Simulation summary

- CH₃CHC(O)CHCHCHCH* + O* → CH₃CHC(O)CHCHCHC* + OH* on Rh(111): harmonic transition-state theory on rev-vdW-DF2 (remark: this method missed its lab check on barriers) log10 of the forward rate constant in s⁻¹ at 200 °C, per site at unit coverages 1.2, log10 of the forward rate constant in s⁻¹ at 300 °C, per site at unit coverages 3.4, log10 of the forward rate constant in s⁻¹ at 400 °C, per site at unit coverages 4.9, log10(k_rev/s⁻¹) at 300 °C, per site at unit coverages 4.4
- RuH₂(PF₃)₄(a) → RuH₂(PF₃)₃(a) + PF₃(a) on Ru(0001) precovered with 5.7 × 10¹⁴ CO/cm², surface cell area 1.59 nm²: harmonic transition-state theory on optB88-vdW//rev-vdW-DF2 (remark: the same calculation in rev-vdW-DF2 missed its lab check on clean surfaces' barriers; it may split as it lands; further bonds break past the saddle) log10 of the rate constant of the forward reaction in s⁻¹ at 200 °C 12.1, log10 of the rate constant of the forward reaction in s⁻¹ at 300 °C 12.2, log10 of the rate constant of the forward reaction in s⁻¹ at 400 °C 12.3
- the reaction Al(N(CH3)2)(CH3)* → Al(CH3)* + N(CH3)2* on Mo(321): harmonic transition-state theory on RPBE//rev-vdW-DF2 log10 of the rate constant of the forward reaction in s⁻¹ at 200 °C 12.6, log10 of the rate constant of the forward reaction in s⁻¹ at 300 °C 12.7, log10 of the rate constant of the forward reaction in s⁻¹ at 400 °C 12.8, log10(k_rev/s⁻¹) at 300 °C, per site at unit coverages 6.6